Simulation summary

HSE06 gives the (010) surface of Pb3SnS4 in P21/m (10.3 Å film) a surface energy per unit area of 0.3 J/m2.

BEEF-vdW predicts that a substitutional Pb impurity at the In site in InGa₃As₄ in P3m1, no. 156 (sublattice concentration 1/4) has a calculated E_LUMO − E_HOMO of 0.000 eV.

N12 predicts that a (101)-oriented Sc₃ZnAl₂ surface in P4/mmm, no. 123 (slab thickness = 12.5 Å) has a density of states within about 0.2 eV of the Fermi energy of 0.890 states/eV per atom.

HSE06 gives a substitutional Ga impurity at the Cd site (3-fold site) in Cd₃Tl₂Sb₃ in P1̄, no. 2 (sublattice concentration 1/12) (remark: doubtful: it includes the strain energy of another functional's geometry) a substitution energy of 0.6 eV.

r2SCAN+D3(BJ)-ATM predicts that a substitutional Bi impurity at the S site (next to 1 Mo and 2 Ti) in TiMo₂S₃Se₃ in Cm, no. 8 (sublattice concentration 1/9) has a calculated largest energy gap near the Fermi level of 0.622 eV.

PET-MAD-S 1.6 (machine-learned potential) gives NaTl2AlF6 in Fm-3m (remark: without LO-TO splitting) a highest-frequency Γ mode without LO–TO splitting of 551 cm-1.

HSE06 predicts that neutral antisite As on the Al sublattice in InAlAsSb in Pmn2₁, no. 31 (calculated in a cell of 32 atoms) has a calculated largest energy gap near the Fermi level of 0.423 eV and a calculated E_LUMO − E_HOMO of 0.423 eV.

HSE06 predicts that a substitutional Se impurity at the Ag site (5-fold site) in Ag₆SiSO₈ in I4₁/amd, no. 141 (sublattice concentration 1/12) has a substitution energy of 0.7 eV.

rVV10 gives a sheet of SiC in R3m (2 layers) an electron effective mass m* of 0.52 m₀.

optB86b-vdW gives a neutral vanadium vacancy defect (site 3 of 3) in V₃Cr₃Mn₂ in Pmmm, no. 47 (calculated in a cell of 32 atoms) a density of states within about 0.4 eV of the Fermi energy of 0.804 states/eV per atom.

PBEsol predicts that a (100)-oriented BaCuBi surface in I4₁md, no. 109 (slab thickness = 9.4 Å) has a surface energy per unit area of 0.7 J/m2.

PBEsol gives a substitutional Na impurity at the Mo site in alpha-MoB₂ (sublattice concentration 1/18) a substitution energy of 1.0 eV.

PBEsol gives a neutral Li interstitial in Mg₂CoWO₆ in R3, no. 146 (40 atoms per supercell, pure elements as reference) a ΔEf of -1.1 eV.

r2SCAN+rVV10 gives a (101̄0)-oriented NiSn surface in P6/mmm, no. 191 (slab thickness = 10.6 Å) a workfunction of 4.6 eV.

r²SCAN gives SnCd₃SSe₃ in Fmm2, no. 42 an average volume per atom of 23 Å³ per atom.

HSE06 predicts that Ga₂MnWO₈ in Cmmm, no. 65 has an electron effective mass m* of 0.47 m₀.

PET-OMat-S (machine-learned potential) predicts that SrIrIn₂Ga₂ in Pmma, no. 51 has a formation energy per atom of -0.5 eV per atom.

r²SCAN predicts that a substitutional Sb impurity at the Ni site in V₃Ni in Pm3̄n, no. 223 (sublattice concentration 1/8) has a density of states within about 0.4 eV of the Fermi energy of 1.207 states/eV per atom.

PET-OMat-S+D3(BJ) (machine-learned potential) gives a (100)-oriented HgZnTe₂ surface in Pna2₁, no. 33 (slab thickness = 7.7 Å) a surface energy per unit area of 0.3 J/m2.

EAM (force field) gives Au5Cu3Ni in Fmm2 a bulk modulus B of 142 GPa.

optPBE-vdW predicts that a substitutional P impurity at the C site (site 2 of 2) in Hf₅Ga₂C₃ in C2/m, no. 12 (sublattice concentration 1/9) (remark: doubtful: it includes the strain energy of another functional's geometry) has a substitution energy of 0.8 eV.

SevenNet-l3i5 (machine-learned potential) predicts that a neutral Br vacancy defect (4-fold site) in Li₂FeBr₄ in Cmmm, no. 65 (28 atoms per supercell, pure elements as reference) has a ΔEf of 1.8 eV.

LAK predicts that a substitutional In impurity at the Al site in ReAl₁₂ in Im3̄, no. 204 (In doping level: 8.33%) has a density of states within about 0.4 eV of the Fermi energy of 0.226 states/eV per atom.

HSE06 predicts that a (001)-oriented Mg₄In₄Sn surface in I4/mmm, no. 139 (slab thickness = 8.8 Å) has a calculated energy band gap of 0.0 eV.

optPBE-vdW gives the (10-10) surface of Cs3K2AgSb2 in R-3m (8.9 Å film) a calculated energy band gap of 0.0 eV.

HSE06 gives Fe6PtPdNi4 in P4mm (remark: doubtful: it includes the strain energy of another functional's geometry) a formation energy per atom of -0.2 eV per atom.

HSE06 gives a neutral Xe interstitial in YScCSe in R3m, no. 160 (64 atoms per supercell, pure elements as reference) (remark: doubtful: it includes the strain energy of another functional's geometry) a ΔEf of 9.4 eV.

r²SCAN gives the (010) surface of SrCO3 in P21/m (5.1 Å film) an electron affinity of 1.8 eV.

HSE06 predicts that a (100)-oriented W₂RuPt surface in I4/mmm, no. 139 (slab thickness = 7.8 Å) has a workfunction of 4.8 eV.

SG4 gives the (001) surface of InI2 in Pnna (11.0 Å film) an electron affinity of 3.8 eV.

optB88-vdW gives a substitutional Se impurity at the S site in MnNi₃S₄ in P4̄3m, no. 215 (sublattice concentration 1/16) a density of states within about 0.4 eV of the Fermi energy of 0.590 states/eV per atom.

WC gives Nb₄W₃C₃N₄ in P3m1, no. 156 (remark: doubtful: it includes the strain energy of another functional's geometry) a formation energy per atom of -0.7 eV per atom.